crystal  case  theory  remark  result
aqueous transformation of the reactants H2O and Y(OH)2(OYCl2(H2O))(H2O) into the products YCl2(OH)(H2O) and Y(OH)3(H2O)  solutes in molecular (undissociated) form, 1 M in pure water, implicit solvation only  ωB97M-V/C-PCM//B3LYP-D4  checked against only a few measurements  ΔrG(25 °C) 45.8 kJ/mol
hydroxylated (101) face of α-cristobalite (SiO2) bearing 4.9 Q³ silanols per nm²  etch step (*NH)SiF3 + H2O(g) → *NH2 + SiF3(OH)(g) (H2O breaking the last Si-N back bond), 1.63 nm² supercell  rev-vdW-DF2//r²SCAN+rVV10  not checked against measurements; a better way to the gas may need less  energy required to desorb the volatile reaction product 0.98 eV
hydroxylated MgO(111) surface with 13.1 bridging OH groups per nm²  adsorbed product of the step OH* + CF3COOH → O2CCF3* + H2O, adsorbed at a surface density of 1.09 × 10¹⁴ per cm²  r²SCAN on r²SCAN+rVV10 geometries  the product may have lower forms  ΔVL on adsorption with respect to the adsorbate-free substrate 1.52 eV
Ta(CH3)(a) → Ta(CH2)(a) + H(a) on the Si-terminated (10-12) face of TaSi2  -  optB88-vdW//rev-vdW-DF2  this method puts whole depositions too far uphill  reaction energy E_rxn, non-interacting separate adsorbates 0.31 eV